Calculated properties

Task: estimate the rev-vdW-DF2 result for Zn(dmap) adsorbed on Ni(111) (dmap: 1-dimethylamino-2-propoxide).
Answer: d(Zn_ads–Ni_surf), shortest 2.32 angstrom, d(O_ads–Ni_surf), shortest 1.98 angstrom, largest C-C bond length inside the adsorbate 1.53 angstrom, carbon–oxygen bond length in the adsorbate 1.44 angstrom, zinc–nitrogen bond length in the adsorbate 2.11 angstrom and largest C-N bond length inside the adsorbate 1.49 angstrom